Calculated properties

| Formula | System | Theory | Remark | net GPC (Si, 400 °C) [atoms/nm²] | net GPC (Ti, 400 °C) [atoms/nm²] |
|---|---|---|---|---|---|
| thermal ALD of TiSi2 on Si-terminated C49-TiSi2(021) (axes a < c < b) from Ti(CH3)2Cp2, then Si3H8 | doses: 10 Pa for 2 s then 100 Pa for 10 s, with 5 s purges | a mean-field microkinetic model on rev-vdW-DF2 (worse than guessing on published processes) | this model missed its lab check; the model has no sink for the precursor's carbon, so any that stays limits growth; no growth of TiSi2, with solid SiC favoured; that may be false, as this functional puts deposition too far uphill | 0.00 | 0.00 |